First-principles data

Crystal & Case & Method & Remark & Result \\
\hline
SiH3SiHSiH3 on Cl-precovered (7.2 Cl/nm²) Ru/Si-terminated CsCl-type RuSi(110) & 0.97 nm² cell & rev-vdW-DF2 & the surface itself rearranges; the layer rearranges into a higher form than its reference, and a lower one may exist; an adsorbate has partly split; an adsorbed state may be short-lived & adsorbate net charge from Bader charge analysis 0.50 e; ΔWF on adsorption -0.56 eV; highest-frequency harmonic mode of the adsorbate 2182 1/cm \\
clean Cu(111) + 1.5 O/nm² & recoil ejection of O from the surface, kick along the outward normal to the O atom, which has 3 O-Cu bonds to the surface and is outermost, 0.66 nm² cell at 0 K, one trajectory after a recoil of 5.02 eV & r2SCAN molecular dynamics & may be off, as the trajectory didn't conserve energy well & rise in potential energy 7.23 fs into the simulation 1.24 eV; rise in potential energy 16.52 fs into the simulation 3.13 eV; rise in potential energy 30.03 fs into the simulation 3.84 eV; rise in potential energy 47.73 fs into the simulation 4.29 eV; rise in potential energy 71.73 fs into the simulation 4.67 eV \\